1. Ti5In [P-62m]: SevenNet-l3i5 (machine-learned potential) bulk modulus 107 GPa